DFT results

Within r2SCAN+rVV10, Al0.83Sc0.17N (wurtzite, compensated vacancies, cation sites 4.17% vacant, N sites 4.17% vacant) (single-domain, fully relaxed Al38Sc8N46 supercell, one special quasi-random structure) is found to have a second-order elastic constant C11 of 302 GPa, a second-order elastic constant C12 of 133 GPa, a second-order elastic constant C13 of 109 GPa, a second-order elastic constant C33 of 213 GPa and a second-order elastic constant C44 of 97 GPa.

Within r2SCAN+rVV10, InCl3 on bare alpha-Al2O3(0001) (not dissociated, surface concentration 0.73E14 cm-2) is found to have a length of the shortest adsorbate-to-surface Cl-Al bond of 2.30 Å, a length of the shortest adsorbate-to-surface In-O bond of 2.18 Å and a maximum change in In–Cl bond length upon adsorption of 0.212 Å.

Within transition-state theory on rev-vdW-DF2//r2SCAN+rVV10, the reaction Si-H* + PCl3 → Si-Cl* + PHCl2 on H/Si0.5Ge0.5(100)-(2×1) (two H per dimer, one on each atom) (surface cell area 1.22 nm², p = 10 Pa) (remark: this method missed its lab check on sticking probabilities; one random arrangement of the alloy; the saddle covers only part of the step; with estimated vibrations) is found to have a log10 k_fwd (k_fwd in s⁻¹, adsorbed reactant) at 250 °C of 0.9.

the gas-phase reaction Ga(OEt)3 → Ga(OH)(OEt)2 + C2H4 was studied in CCSD(T)//PBE0-D3(BJ) (remark: not checked against measurements), where its H_TS − H_reactants at 298 K, single step equals 259.8 kJ mol⁻¹.

P on O's site in monoclinic HfO2 (space group P21/c) (on the O site with 3 Hf neighbours at a mean 2.08 Å, net spin 0 μB at charge +5 and 1 μB at charge +4, in a metastable form at charge +4) was studied in HSE06 (remark: it has rearranged away from the named sites; one charge is never the lowest (negative U)), where its generalized coordinate change ΔQ, charge states +5/+4 equals 4.68 amu^½ Å and its maximum ionic displacement between the +5 and +4 charge states equals 0.41 Å.

An O atom (neighbours Ga at 1.90 Å (which has 3 O), Zn at 2.03 Å (4 O), In at 2.18 Å (6 O), In at 2.64 Å (6 O); 2.86 Å from the defect) at an O vacancy (charge +1; the missing O was bonded to 1 Ga and 2 Zn; nearest metals Ga at 1.7 Å, Zn at 2.1 Å, Zn at 2.4 Å, Ga at 3.2 Å and Ga at 3.4 Å) in amorphous InGaZnO4 was studied in LAK on r2SCAN geometries (remark: a learned potential made the glass; it may ionize in a larger cell; this form is never the stable one in HSE06), where its site-projected s spin magnetisation (PAW sphere) equals 0.010 electrons and its p-electron spin moment of the atom within its PAW sphere equals 0.047 electrons.

the gas-phase dissociation MoMe(CO)3 → Mo(CO)3 + CH3 was studied in PBE0-D3(BJ)//ωB97X-D3(BJ) (remark: not checked against measurements), where its bond dissociation energy D_0 equals 1.66 eV.

LiO3Ta (space group R3c) (LiNbO3 structure, under uniaxial tensile stress along [2-1-13]) was studied in PBEsol (remark: the same calculation in r2SCAN missed its lab check), where its tensile σ_ideal (first true-stress peak) equals 13.2 GPa.

Within RPBE//rev-vdW-DF2, the reaction iPr-amd* + HI* → HiPr-amd* + I* on Co(0001) (HiPr-amd: N,N'-diisopropylacetamidine, iPr-amd: N,N'-diisopropylacetamidinate) (remark: not checked against measurements) is found to have a ΔE of reaction with adsorbates at infinite separation of -1.43 eV.

Within ωB97M-V/SMD//B3LYP-D4 with 12 explicit outer waters plus a DLPNO-CCSD(T) correction found without them, the aqueous equilibrium C4H6O6 ⇌ C4H5O6⁻ + H⁺ (ligand, in any protonation state: L-tartrate) (remark: the method's mean absolute error on like measurements is 1.0 log units) is found to have an acid ionization constant (pK_a) at 25 °C of 1.8.

The reaction Ni* + 2 Cl* + en(g) → Ni vacancy + NiCl2(en)(g) (en = ethylenediamine) at a top Ni atom (originally bonded to 5 Cl) on NiCl2 (10-14) surface (periodic surface cell, 1.44 nm² in area) was studied in HSE06-D3(BJ)//r2SCAN+rVV10 (remark: not checked against measurements), where its net reaction energy per atom removed equals 0.99 eV.

Within PBEsol on HSE06 geometries, a substitutional Ag atom (AgSi) in c-Si (charge 0, spin 1/2, about Cs symmetry, nucleus: Si with 4 Si at 2.35 to 2.36 Å, 3.78 Å from the atom with the most spin, mean of 4 alike) (remark: not the lowest state that a search found; not HSE06's ground state; may be spin-contaminated; sensitive to the k-mesh) is found to have an integrated spin magnetization in the atom's Voronoi volume of 0.030 electrons.

An O atom (bonded to 3 Ga; to 4 Ga without the defect; 3.40 Å from the defect) at interstitial H (charge -1; as a hydroxyl; nearest metals Ga at 2.4 Å, Ga at 2.4 Å, Ga at 2.8 Å, Ga at 3.0 Å and Ga at 3.3 Å) in amorphous Ga2O3 was studied in r2SCAN (remark: such values missed their lab check; a learned potential made the glass; metals trap two of the electrons, and in HSE06 such forms are almost never as stable as charge +1; includes a lasting rearrangement of the glass), where its nuclear quadrupole coupling constant C_Q of ¹⁷O equals 5.15 MHz and its asymmetry η_Q of the quadrupole coupling tensor equals 0.39.

A Sc atom occupying a Si lattice site (ScSi) in β-N4Si3 (space group P6_3/m) was studied in r2SCAN with HSE06 band edges + a polaron self-interaction correction (remark: this method missed its lab check on levels), where its zero-phonon line for electron capture in charge state 0 equals 4.82 eV, its reorganisation energy λ for electron capture by a centre of charge 0 equals 0.75 eV, its mean phonon energy E_ph for capture of an electron by the 0 charge state equals 88 meV, its lower-bound estimate of the Huang–Rhys parameter S for electron trapping in charge state 0 equals 8.5, its classical energy barrier to non-radiative electron capture by the defect in charge state 0 equals 5.53 eV and its free-to-bound emission linewidth at 300 K (electron capture in charge state 0) equals 0.63 eV.

Within PBEsol ΔSCF on r2SCAN+rVV10 geometries, a surface Mo atom (bonded to H, O and 10 Mo, and to Si of the adsorbate; 1.1 Å below the adsorbate-free surface's top heavy atom) beside reacted trisilylamine (split into H6NSi3 (on Mo and O) and 3 × H (on Mo)) on Mo(110) with one threefold-site O atom per two top-layer Mo atoms (2×1 periodicity) (surface coverage 0.89 nm⁻²) (remark: its lab check passed, but had no case like this; other products may be lower) is found to have a Mo 3d5/2 core-electron binding energy (CEBE) from E_F on a scale anchored to one measured line of 227.92 eV and a Mo 3d5/2 core-level shift with respect to the substrate line of 0.02 eV.

A Ti atom occupying a Li lattice site (TiLi) in rhombohedral LiNbO3 (space group R3c) was studied in HSE06 (remark: less sure for a partly filled d or f shell; a charge may not be stable; the host's gap is unsure; this method missed its lab check), where its charge-state transition level (2+/+) referenced to the VBM equals 4.57 eV and its charge-state transition level (2+/+) under the CBM equals 0.66 eV.

Within RPBE on rescaled rev-vdW-DF2 geometries, one B atom filling a single Mo vacancy 1.1 Å beneath the Si-terminated (112) facet of tetragonal-phase MoSi2 (B moves off-site on relaxation) (remark: the same calculation in rev-vdW-DF2 missed its lab check on pure metals; metastable, as a structure with a displaced host atom lies lower; reference state: metastable, as the impurity lies lower away from the site) is found to have a segregation energy ΔE_seg referenced to a like site 5.0 Å beneath the surface (negative values favour this site) of -1.03 eV.

Within r2SCAN with HSE06 band edges, a Zn atom occupying an Al lattice site (ZnAl) in Al7N8Sc (space group Cm) (ordered alloy, Wyckoff position 2a, coordinated by 4 N at an average distance of 1.91 Å) (remark: a further charge may be stable; this method missed its lab check) is found to have a highest thermodynamically stable charge state of 0.00 e and a minimum stable charge state of -1 e.

gaseous SbO2Br (name: bromodioxoantimony) was studied in ωB97M-V//ωB97X-D3(BJ) (remark: not checked against measurements; spin-contaminated), where its anion VDE equals 4.26 eV.

Within PBE0-D3(BJ) on r2SCAN+rVV10 geometries, the reaction La-O + HF → La-F + H-O of one molecule with one La-O bond in a-La2Si2O7 (single 2.38 Å bond chosen for low E_TS, 6 O around the attacked La, 1 Si and 2 La around the leaving O, whose other bonds make 105° and 138° with this one) (remark: a learned potential made the glass; the molecule falls apart with no barrier; the attacked bond doesn't fully break) is found to have a theoretical E_g(Γ) of the product cell of 6.71 eV.

Within r2SCAN, the hcp Ti(0001) / hcp Ru(0001) junction (the lowest in energy of 3 small samples, listed from the bottom up, matched at 13:16 surface cells, strained by up to 1.1%, each crystal's close-packed rows turned from the last one's by 14°, with about 25% of the atoms exchanged at random between the two interfacial planes) (remark: the mixing is imposed, and needn't be stable) is found to have a min. interfacial d(Ti-Ru) (bottom Ti to top Ru) of 2.28 Å.

La-doped wurtzite ZnO with La on 4.17% of cation sites and charge-compensating vacancies on 2.08% of cation sites (single-domain, fully relaxed Zn45La2O48 supercell, one special quasi-random structure) was studied in r2SCAN+rVV10 (remark: not checked against measurements), where its second-order elastic constant C11 equals 178 GPa, its second-order elastic constant C12 equals 110 GPa, its second-order elastic constant C13 equals 96 GPa, its second-order elastic constant C33 equals 193 GPa and its second-order elastic constant C44 equals 33 GPa.

Within r2SCAN+rVV10, a 3-atom Pd cluster on Ru(0001), with a full layer of H in fcc hollows (lowest form found, including any reaction with the surface) (remark: this method missed its lab check; it reacts with the surface, and a lower structure may well be missing) is found to have a cluster binding energy per atom vs. separated adatoms on the surface (positive = bound) of 0.54 eV and an energy released per atom on forming the adsorbed cluster from free gas-phase atoms (positive if exothermic) of 3.94 eV.

Within r2SCAN, a Si dangling bond with mixed back-bonding (two C, one N) near nitrided-SiO2-covered 4H-SiC(11-20) (0.6 Å into the 4H-SiC from interface 2, total charge 0, reaction: Si• + H2O → Si-OH + H) (remark: one path at one site in one model; the bonds that change differ from those named; an end point may not be fully relaxed; not checked against measurements) is found to have a backward barrier of 0.79 eV.

Within r2SCAN, a Ga atom (bonded to 4 O; 3.31 Å from the defect) at an O vacancy (charge 0; the missing O was bonded to 1 In, 1 Ga and 1 Zn; nearest metals Ga at 1.4 Å, Zn at 1.5 Å, In at 2.8 Å, Ga at 3.3 Å and Zn at 3.5 Å) in amorphous mixed oxide of indium, gallium and zinc in the atomic proportions 1:1:4 (remark: not checked against measurements; a learned potential made the glass; with the core hole its sign may differ) is found to have an initial-state Ga 1s core-level shift (CLS) from the mean Ga binding energy in the defect-free film of -0.05 eV and an initial-state gallium 1s core-electron binding energy minus that of the same atom without the defect of -0.03 eV.

gaseous Zn(NH2)2 (name: diamidozinc) was studied in CCSD(T)//ωB97X-D3(BJ) (remark: not checked against measurements; the ion is at best metastable), where its AEA equals -0.29 eV and its anion VDE equals 0.47 eV.

Within LAK on r2SCAN geometries, a Zn atom (bonded to 4 O at 1.93 to 1.99 Å) in amorphous mixed oxide of indium, gallium and zinc in the atomic proportions 4:2:3 (defect-free, melt-quenched sample 4) (remark: such values missed their lab check; a learned potential made the glass) is found to have a ⁶⁷Zn quadrupolar coupling constant C_Q of 20.2 MHz.

dicobalt hexacarbonyl tert-butylacetylene adsorbed on α-quartz SiO2(0001) with 9.7 geminal silanols per nm² (not dissociated, surface concentration 0.70E14 cm-2) was studied in r2SCAN+rVV10, where its adsorbate net charge from Bader analysis equals 0.00 e and its VL shift upon adsorption equals 0.12 eV.

Within scalar-relativistic LDA, an isolated pair of neutral Cl and Cs atoms (lowest electronic state found, classical scattering by the repulsive part of the potential, by centre-of-mass energy) (remark: not checked against measurements) is found to have an elastic momentum-transfer cross section Q_m at 100 eV of 4.89 Å², an elastic momentum-transfer cross section Q_m at 300 eV of 2.88 Å², an elastic momentum-transfer cross section Q_m at 1000 eV of 1.40 Å² and an elastic momentum-transfer cross section Q_m at 3000 eV of 0.676 Å².

the splitting of surface-bound SiCl3N(C(CH3)(NCH(CH3)2))(CH(CH3)2) into surface-bound SiCl3 and N,N'-diisopropylacetamidinate fragments on the Si-terminated (111) face of NiSi2 (iPr-amd: N,N'-diisopropylacetamidinate) was studied in harmonic transition-state theory on rev-vdW-DF2 (remark: this method missed its lab check on barriers; a lower, chelated state may have been missed; the saddle is mainly another motion than the bond's breaking), where its log10 of the forward rate constant in s⁻¹ at 200 °C equals 2.9, its log10 of the forward rate constant in s⁻¹ at 300 °C equals 4.3 and its log10 of the forward rate constant in s⁻¹ at 400 °C equals 5.2.

Within r2SCAN+rVV10, the short-circuited Pt(110)/Pca2_1-Hf0.5Zr0.5O2(001)/Pt(110) heterostructure (8 cation planes thick, ordered alloy, fcc Pt strained to fit the film, abrupt single-domain model, polarization counted from cubic fluorite, polarized from bottom to top, with one O vacancy in the outermost layer at the top interface, one per 79 Å², neutral cell, planes counted from the interface that the polarization points away from) (remark: not checked against measurements; the electrode is strained by up to 5.7%; an electrode reconstructed) is found to have a layer-projected DOS at the Fermi energy, cation layer 7 of 0.0029 per eV per cation and a layer-projected DOS at the Fermi energy, cation layer 8 of 0.045 per eV per cation.

Within transition-state theory on optB88-vdW//r2SCAN+rVV10, the reaction Mo(CO)6 → Mo(CO)5* + CO* at a full inhibitor layer of 1-hexyne (bound by BuCCH → C6H9* + ½ H2; 5.4 per nm²) on clean W(110) (surface cell area 1.48 nm², p = 10 Pa) (remark: not checked against measurements; from a constrained structure, not a true saddle; the final products' energy is unknown; with estimated vibrations) is found to have a log10(r_net / s⁻¹) per site at 150 °C, competing reactions neglected of -54.9, a log10(r_net / s⁻¹) per site at 250 °C, competing reactions neglected of -44.9 and a log10(r_net / s⁻¹) per site at 350 °C, competing reactions neglected of -38.1.